Computed values

According to HISS, near-interface regular Al–O bond, a-HfO2 on a-Al2O3 (1.3 Å into the amorphous Al2O3 from interface 1, total charge 0, reaction: Al-O + H2 → Al-H + H-O) (remark: one path at one site in one model; the bonds that change differ from those named; not checked against measurements) has an IS energy referenced to the separated reactants, neutral site and gas-phase H2 of 0.83 eV, a saddle-point energy relative to the neutral site and H2 at infinite separation of 2.20 eV and a FS energy referenced to the separated reactants, neutral site and gas-phase H2 of 1.59 eV.
According to HSE06, an O vacancy near the interface of amorphous Al2O3 on the (001) surface of bixbyite In2O3 (0.0 Å into the amorphous Al2O3 from interface 2, total charge 0, reaction: the O vacancy + H2 → 2 H on its cations) (remark: one path at one site in one model; not checked against measurements) has an IS energy referenced to the separated reactants, neutral site and gas-phase H2 of 1.07 eV, a saddle-point energy relative to the neutral site and H2 at infinite separation of 1.44 eV and a FS energy referenced to the separated reactants, neutral site and gas-phase H2 of 0.71 eV.
At the RPBE level, an O vacancy near the interface in HfO2/SiO2/Si(110) (1.2 Å into the amorphous SiO2 from interface 1, the upper (110) face of Si against SiO2, total charge 0, reaction: Si-Si + H2 → Si-H + H-Si) (remark: one path at one site in one model; not checked against measurements) shows an IS energy referenced to the separated reactants, neutral site and gas-phase H2 of 0.78 eV, a saddle-point energy relative to the neutral site and H2 at infinite separation of 2.10 eV and a FS energy referenced to the separated reactants, neutral site and gas-phase H2 of -0.15 eV.
At the r2SCAN level, oxygen vacancy near the a-HfO2/a-InGaZnO4 interface (1.5 Å into the amorphous HfO2 from interface 2, total charge 0, reaction: the O vacancy + H2 → 2 H on its cations) (remark: one path at one site in one model; the reactants have a lower arrangement; not checked against measurements) shows an IS energy referenced to the separated reactants, neutral site and gas-phase H2 of 0.72 eV.
At the RPBE level, oxygen vacancy near the a-HfO2/a-In3GaZn2O8 interface (1.2 Å into the amorphous In3GaZn2O8 from interface 1, total charge 0, reaction: the O vacancy + H2 → 2 H on its cations) (remark: one path at one site in one model; not checked against measurements) shows an IS energy referenced to the separated reactants, neutral site and gas-phase H2 of 0.77 eV, a saddle-point energy relative to the neutral site and H2 at infinite separation of 2.22 eV and a FS energy referenced to the separated reactants, neutral site and gas-phase H2 of 0.76 eV.
At the HSE06 level, an O vacancy near the interface of amorphous Al2O3 on amorphous InGaZnO4 (5.1 Å into the amorphous Al2O3 from interface 2, total charge 0, reaction: the O vacancy + H2 → 2 H on its cations) (remark: one path at one site in one model; not checked against measurements) shows an IS energy referenced to the separated reactants, neutral site and gas-phase H2 of 0.86 eV, a saddle-point energy relative to the neutral site and H2 at infinite separation of 1.52 eV and a FS energy referenced to the separated reactants, neutral site and gas-phase H2 of -0.22 eV.
According to r2SCAN, a regular Hf-O bond near the interface of amorphous HfO2 on amorphous SiO2 (2.1 Å into the amorphous HfO2 from interface 1, total charge 0, reaction: Hf-O + H2 → Hf-H + H-O) (remark: one path at one site in one model; not checked against measurements) has an IS energy referenced to the separated reactants, neutral site and gas-phase H2 of 0.32 eV, a saddle-point energy relative to the neutral site and H2 at infinite separation of 2.25 eV and a FS energy referenced to the separated reactants, neutral site and gas-phase H2 of 1.97 eV.
According to r2SCAN, near-interface regular Ga–O bond, a-Al2O3 on a-InGaZn4O7 (0.3 Å into the amorphous InGaZn4O7 from interface 1, total charge 0, reaction: Ga-O + H2 → Ga-H + H-O) (remark: one path at one site in one model; an end point may not be fully relaxed; not checked against measurements) has an IS energy referenced to the separated reactants, neutral site and gas-phase H2 of 1.11 eV and a saddle-point energy relative to the neutral site and H2 at infinite separation of 2.09 eV.
According to r2SCAN+rVV10, oxygen vacancy near the a-ZrO2/a-Al2O3 interface (0.1 Å into the amorphous Al2O3 from interface 1, total charge 0, reaction: the O vacancy + H2 → 2 H on its cations) (remark: one path at one site in one model; the start was held apart, and is no minimum; the H2 is bound to the site; not checked against measurements) has an IS energy referenced to the separated reactants, neutral site and gas-phase H2 of 0.60 eV.
According to HISS, an O vacancy near the interface of amorphous SiO2 on amorphous InGaZnO4 (model 2) (1.2 Å into the amorphous InGaZnO4 from interface 1, total charge 0, reaction: the O vacancy + H2 → 2 H on its cations) (remark: one path at one site in one model; an end point may not be fully relaxed; not checked against measurements) has an IS energy referenced to the separated reactants, neutral site and gas-phase H2 of 0.15 eV and a saddle-point energy relative to the neutral site and H2 at infinite separation of 1.37 eV.
At the HSE06 level, an ordinary Si–Si bond in the vicinity of the interface of nitrided SiO2 with (001) silicon (1.2 Å into the Si from interface 1, total charge 0, reaction: Si-Si + H2 → Si-H + H-Si) (remark: one path at one site in one model; not checked against measurements) shows an IS energy referenced to the separated reactants, neutral site and gas-phase H2 of 0.11 eV, a saddle-point energy relative to the neutral site and H2 at infinite separation of 2.33 eV and a FS energy referenced to the separated reactants, neutral site and gas-phase H2 of 1.08 eV.
According to HISS, a regular Al-O bond near the interface of Al2O3 on Al0.25Ga0.75N(0001) (1.6 Å into the amorphous Al2O3 from interface 1, the Ga face, (0001), of Al0.25Ga0.75N against Al2O3, total charge 0, reaction: Al-O + H2 → Al-H + H-O) (remark: one path at one site in one model; not checked against measurements) has an IS energy referenced to the separated reactants, neutral site and gas-phase H2 of 1.78 eV, a saddle-point energy relative to the neutral site and H2 at infinite separation of 2.11 eV and a FS energy referenced to the separated reactants, neutral site and gas-phase H2 of 2.05 eV.
At the HSE06 level, a vacant oxygen site near the boundary between amorphous Al2O3 and the (-201) face of β-phase Ga2O3 (1.1 Å into the amorphous Al2O3 from interface 1, total charge 0, reaction: the O vacancy + H2 → 2 H on its cations) (remark: one path at one site in one model; not checked against measurements) shows an IS energy referenced to the separated reactants, neutral site and gas-phase H2 of 1.45 eV, a saddle-point energy relative to the neutral site and H2 at infinite separation of 1.86 eV and a FS energy referenced to the separated reactants, neutral site and gas-phase H2 of -0.70 eV.
According to r2SCAN, oxygen vacancy near the a-Al2O3/a-In3GaZn2O8 interface (1.4 Å into the amorphous Al2O3 from interface 2, total charge 0, reaction: the O vacancy + H2 → 2 H on its cations) (remark: one path at one site in one model; the reactants have a lower arrangement; not checked against measurements) has an IS energy referenced to the separated reactants, neutral site and gas-phase H2 of 0.75 eV.
At the HISS level, near-interface regular Hf–O bond, a-HfO2 on a-InGaZn4O7 (0.9 Å into the amorphous HfO2 from interface 1, total charge 0, reaction: Hf-O + H2 → Hf-H + H-O) (remark: one path at one site in one model; an end point may not be fully relaxed; the path dips below its start; not checked against measurements) shows an IS energy referenced to the separated reactants, neutral site and gas-phase H2 of 1.65 eV.
According to RPBE, a regular Ga-O bond near the interface of amorphous SiO2 on β-Ga2O3(-201) (0.0 Å into the β-Ga2O3 from interface 1, total charge 0, reaction: Ga-O + H2 → Ga-H + H-O) (remark: one path at one site in one model; the bonds that change differ from those named; not checked against measurements) has an IS energy referenced to the separated reactants, neutral site and gas-phase H2 of 1.19 eV, a saddle-point energy relative to the neutral site and H2 at infinite separation of 1.25 eV and a FS energy referenced to the separated reactants, neutral site and gas-phase H2 of 0.25 eV.
According to HSE06, a regular Si-O bond near the interface of SiO2 on the polar faces of 4H-SiC (1.7 Å into the amorphous SiO2 from interface 1, the Si face, (0001), of 4H-SiC against SiO2, total charge 0, reaction: Si-O + H2 → Si-H + H-O) (remark: one path at one site in one model; not checked against measurements) has an IS energy referenced to the separated reactants, neutral site and gas-phase H2 of 0.73 eV, a saddle-point energy relative to the neutral site and H2 at infinite separation of 3.70 eV and a FS energy referenced to the separated reactants, neutral site and gas-phase H2 of 2.49 eV.
At the r2SCAN level, an O vacancy close to the o-Hf0.5Zr0.5O2(100)/a-SiO2 heterointerface (0.7 Å into the orthorhombic Hf0.5Zr0.5O2 from interface 1, total charge 0, reaction: the O vacancy + H2 → 2 H on its cations) (remark: one path at one site in one model; the start was held apart, and is no minimum; the H2 is bound to the site; not checked against measurements) shows an IS energy referenced to the separated reactants, neutral site and gas-phase H2 of 0.63 eV.
At the RPBE level, an O vacancy near the interface of SiO2 deposited on the polar faces of GaN (3.0 Å into the amorphous SiO2 from interface 1, the Ga face, (0001), of GaN against SiO2, total charge 0, reaction: Si-Si + H2 → Si-H + H-Si) (remark: one path at one site in one model; may include a change elsewhere in the stack; not checked against measurements) shows an IS energy referenced to the separated reactants, neutral site and gas-phase H2 of 0.33 eV, a saddle-point energy relative to the neutral site and H2 at infinite separation of 2.87 eV and a FS energy referenced to the separated reactants, neutral site and gas-phase H2 of 0.45 eV.
At the RPBE level, near-interface regular Al–O bond, a-Al2O3 on a-SiO2 (0.6 Å into the amorphous Al2O3 from interface 1, total charge 0, reaction: Al-O + H2 → Al-H + H-O) (remark: one path at one site in one model; not checked against measurements) shows an IS energy referenced to the separated reactants, neutral site and gas-phase H2 of 0.55 eV, a saddle-point energy relative to the neutral site and H2 at infinite separation of 2.50 eV and a FS energy referenced to the separated reactants, neutral site and gas-phase H2 of 1.68 eV.
According to r2SCAN, normal Si-Si bond near the interface between Si(001) and Si4O5N2 (1.0 Å into the Si from interface 1, total charge 0, reaction: Si-Si + H2 → Si-H + H-Si) (remark: one path at one site in one model; not checked against measurements) has an IS energy referenced to the separated reactants, neutral site and gas-phase H2 of -0.03 eV, a saddle-point energy relative to the neutral site and H2 at infinite separation of 2.10 eV and a FS energy referenced to the separated reactants, neutral site and gas-phase H2 of 0.43 eV.
According to r2SCAN+rVV10, oxygen vacancy near the a-HfO2/a-In2O3 interface (6.5 Å into the amorphous In2O3 from interface 2, total charge 0, reaction: the O vacancy + H2 → 2 H on its cations) (remark: one path at one site in one model; not checked against measurements) has an IS energy referenced to the separated reactants, neutral site and gas-phase H2 of 0.89 eV, a saddle-point energy relative to the neutral site and H2 at infinite separation of 1.35 eV and a FS energy referenced to the separated reactants, neutral site and gas-phase H2 of 0.60 eV.
At the HSE06 level, an O vacancy near the interface of HfO2 on Si(001) (0.3 Å into the amorphous HfO2 from interface 1, the upper (001) face of Si against HfO2, total charge 0, reaction: among the atoms of the O vacancy + H2, a step that breaks Si-H, Si-H and O-Hf and forms Si-H and Si-H) (remark: one path at one site in one model; not checked against measurements) shows an IS energy referenced to the separated reactants, neutral site and gas-phase H2 of 0.23 eV and a FS energy referenced to the separated reactants, neutral site and gas-phase H2 of 0.55 eV.
At the RPBE level, an O vacancy near the interface of amorphous Al2O3 on amorphous InGa3Zn2O8 (0.7 Å into the amorphous Al2O3 from interface 1, total charge 0, reaction: the O vacancy + H2 → 2 H on its cations) (remark: one path at one site in one model; the reactants have a lower arrangement; not checked against measurements) shows an IS energy referenced to the separated reactants, neutral site and gas-phase H2 of 1.40 eV.
At the r2SCAN level, a regular Al-O bond near the interface of Al2O3 on Ge(001) (0.9 Å into the amorphous Al2O3 from interface 1, the upper (001) face of Ge against Al2O3, total charge 0, reaction: Al-O + H2 → Al-H + H-O) (remark: one path at one site in one model; not checked against measurements) shows an IS energy referenced to the separated reactants, neutral site and gas-phase H2 of 0.05 eV and a saddle-point energy relative to the neutral site and H2 at infinite separation of 2.33 eV.
According to r2SCAN, oxygen vacancy near the a-ZrO2/a-SiO2 interface (5.4 Å into the amorphous SiO2 from interface 1, total charge 0, reaction: Si-Si + H2 → Si-H + H-Si) (remark: one path at one site in one model; may include a change elsewhere in the stack; not checked against measurements) has an IS energy referenced to the separated reactants, neutral site and gas-phase H2 of 0.41 eV, a saddle-point energy relative to the neutral site and H2 at infinite separation of 2.77 eV and a FS energy referenced to the separated reactants, neutral site and gas-phase H2 of 0.50 eV.
According to HISS, oxygen vacancy near the interface of germanium (001) with GeO2 (0.6 Å into the amorphous GeO2 from interface 1, total charge 0, reaction: Ge-Ge + H2 → Ge-H + H-Ge) (remark: one path at one site in one model; the bonds that change differ from those named; may include a change elsewhere in the stack; not checked against measurements) has an IS energy referenced to the separated reactants, neutral site and gas-phase H2 of 0.24 eV, a saddle-point energy relative to the neutral site and H2 at infinite separation of 1.54 eV and a FS energy referenced to the separated reactants, neutral site and gas-phase H2 of -0.69 eV.
At the RPBE level, a regular Al-O bond near the interface of Al2O3 on GaN(0001) (1.6 Å into the amorphous Al2O3 from interface 1, the Ga face, (0001), of GaN against Al2O3, total charge 0, reaction: among the atoms of Al-O + H2, a step that breaks Ga-O, O-Al and H-H and forms Ga-H and O-H) (remark: one path at one site in one model; not checked against measurements) shows an IS energy referenced to the separated reactants, neutral site and gas-phase H2 of 1.32 eV and a FS energy referenced to the separated reactants, neutral site and gas-phase H2 of 1.89 eV.
According to RPBE, near-interface regular Zn–O bond, a-HfO2 on a-InGa3Zn2O8 (0.3 Å into the amorphous HfO2 from interface 1, total charge 0, reaction: Zn-O + H2 → Zn-H + H-O) (remark: one path at one site in one model; the bonds that change differ from those named; not checked against measurements) has an IS energy referenced to the separated reactants, neutral site and gas-phase H2 of 1.08 eV and a saddle-point energy relative to the neutral site and H2 at infinite separation of 1.13 eV.